Simulation summary

[HSE06] Cl₆HfMn in No. 148: enthalpy of formation = -1.81 eV per atom
[PBEsol] BrCs₃F₂ in No. 164, biaxially strained by -1.5% in the (10-10) plane: volume per atom = 31.3 A^3/atom
[HSE06] BiBr₆Fr in No. 148, +2.25% biaxial strain parallel to (11-20), zero out-of-plane strain: calculated energy gap = 1.23 eV
[optPBE-vdW] Al₈NiTi₂ in No. 123: volume per atom = 15.7 A^3/atom
[rVV10] AsS2 in C2/m: lowest optical-branch frequency at the BZ center (negative for an imaginary mode) = -100.5 cm^-1
[LDA] AlN₂Y in No. 156, biaxially strained by -1.5% in the (10-10) plane: calculated Eg (direct) = 2.388 eV
[r2SCAN+rVV10] CoMnSe₂ in No. 115 (remark: doubtful: it relaxed to a cell whose proportions differ from the given one's by over 8%): magnetic moment per atom = 1.83 μB per atom
[PET-OMat-S (machine-learned potential)] CdZnGeO4 in Imma: volume per atom = 12.2 A^3/atom
[LDA] AlRu₂Si in No. 225: lowest optical-branch frequency at the BZ center (negative for an imaginary mode) = 197.4 cm^-1
[r²SCAN] MgHg3S2Te2 in Pm, +1.6% biaxial strain in the (001) plane: a-axis lattice constant = 7.305 angstrom, b = 4.478 angstrom, cell length c = 7.409 angstrom, crystal density = 6.478 g cm⁻³, mean nearest-neighbour distance = 2.584 angstrom, shortest center-to-vertex distance in the Mg coordination polyhedron = 2.425 angstrom
[SOGGA] CGaOY in No. 166: me* = 0.52 m_e
[PBEsol] GaGeY₂ in No. 38 (remark: without LO-TO splitting): highest-frequency Γ mode without LO–TO splitting = 213 cm^-1
[PBEsol] Ti2MoSi in Ama2: volume per atom = 14.7 A^3/atom
[G0W0+BSE] monoclinic HfO2 in P21/c, +2% uniaxial strain along [001]: BSE refractive index at 589 nm = 2.170; vs measured: HfO2 (monoclinic, P21/c): refractive index 1.88 (film, at 630 nm, sputtered 120 min, 410 nm thick, spectrophotometry)
[MACE-MPA-0 (machine-learned potential)] TiPtNiZn in I-4m2: volume per atom = 13.9 A^3/atom
[PBEsol] CSSc₂ in No. 122: hole effective mass (harmonic mean over directions) = 0.459 m_e
[r²SCAN] Ag₂Au₂Mg₂ScZr in No. 115: a-axis lattice constant = 4.754 angstrom, cell length c = 6.608 angstrom, crystal density = 8.834 g cm⁻³, mean nearest-neighbour distance = 2.882 angstrom
[r²SCAN] Ga4AlP4As in I-4m2: crystal density = 4.031 g cm⁻³, mean nearest-neighbour distance = 2.375 angstrom, a-axis lattice constant = 3.890 angstrom, cell length c = 27.48 angstrom, average distance from the Ga site to its 4 nearest neighbors = 2.384 angstrom
[PET-MAD-S 1.6 (machine-learned potential)] Au₂CuSbSe₄ in No. 121: bulk elastic modulus = 62 GPa
[OFR2] HfTiZn₂ in No. 99: mean density of states in a window of roughly ±0.2 eV centred on EF = 0.765 states/eV per atom, mean carrier speed at the Fermi energy = 3.045 10⁵ m/s
[PBEsol] CdPb₂S₂Se in No. 15 (remark: doubtful: it relaxed to a cell whose proportions differ from the given one's by over 8%): enthalpy of formation = -0.53 eV per atom
[r²SCAN] CGaSc₂Zr in No. 123: crystal density = 4.892 g cm⁻³, mean nearest-neighbour distance = 2.413 angstrom, a-axis lattice constant = 4.442 angstrom, cell length c = 4.523 angstrom, average distance from the Zr site to its 2 nearest neighbors = 2.262 angstrom
[HSE06] AlGaNa₂Te₄ in No. 121: calculated Eg (direct) = 1.503 eV
[vdW-DF2] 2H-TaTe2 in P63/mmc (remark: without LO-TO splitting): highest-frequency Γ mode without LO–TO splitting = 184 cm^-1